Calculated properties

Crystal, Space group, Method, Volume per atom [Å³ per atom]
tripotassium hexafluoroaluminate (K₃AlF₆), R-3, PBEsol, 15.5